r2SCAN+rVV10 predicts that C$_2$Si [#156] has a heat of formation of 0.21 eV/atom.
LDA gives a freestanding sheet of ZrPtSe$_4$ (zirconium platinum selenide) [#10] (1 layer thick) (remark: doubtful: it includes the strain energy of another functional's geometry) a heat of formation of -0.70 eV/atom.
PBE predicts that YCBr [C2/m] (remark: doubtful: it includes the strain energy of another functional's geometry) has a heat of formation of -1.20 eV/atom.
r2SCAN+D3(BJ)-ATM gives ScInN$_2$ (scandium indium nitride) [#123] a heat of formation of -1.06 eV/atom.
PBE+D3(BJ) gives AlIn5P5As [P1] (remark: doubtful: it includes the strain energy of another functional's geometry) a heat of formation of -0.23 eV/atom.
r2SCAN+SOC predicts that a sheet of ZrTiSe4 (remark: doubtful: it includes the strain energy of another functional's geometry) has a heat of formation of -1.40 eV/atom.
rev-vdW-DF2 gives ScSnSbTe4 [R3m] a heat of formation of -0.56 eV/atom.
PBEsol gives Nb$_2$CN [#59] a heat of formation of -0.94 eV/atom.
LDA gives a freestanding sheet of Sb$_2$Se$_2$Te [#160] (1 layer thick) (remark: doubtful: it includes the strain energy of another functional's geometry) a heat of formation of -0.15 eV/atom.
r2SCAN predicts that La$_4$BiSb (lanthanum bismuth antimonide) [#107] (remark: doubtful: it includes the strain energy of another functional's geometry) has a heat of formation of -0.99 eV/atom.
PBEsol gives Li4Fe4PAs3 [Amm2] a heat of formation of -0.54 eV/atom.
PBEsol gives WNbGe$_2$Si$_2$ [#8] a heat of formation of -0.35 eV/atom.
WC predicts that Pd$_4$Se$_3$S$_5$ [#146] (remark: doubtful: it includes the strain energy of another functional's geometry) has a heat of formation of -0.27 eV/atom.
LAK predicts that half-Heusler hafnium nickel tin (remark: doubtful: it includes the strain energy of another functional's geometry) has a heat of formation of -0.52 eV/atom.
PBEsol gives Ge$_3$CSi$_4$O$_{16}$ [#5] (remark: doubtful: it includes the strain energy of another functional's geometry) a heat of formation of -2.02 eV/atom.
revPBE gives Sc$_2$TaNbO$_8$ (scandium tantalum niobium oxide) [#1] (remark: doubtful: it includes the strain energy of another functional's geometry) a heat of formation of -2.93 eV/atom.